Calculated properties

RPBE//r²SCAN+rVV10 gives the reaction Hf(NMe2)4 → Hf(NMe2)3* + NMe2* (Hf(NMe2)4 = tetrakis(dimethylamido)hafnium) on Mo(110)-(2×1)-O (0.5 ML, threefold hollow sites) (1.12 nm² of surface per supercell) (remark: r2SCAN+rVV10 missed its lab check on barriers; from a constrained structure, not a true saddle) a transition-state energy (relative to the separated reactants) of 0.96 eV.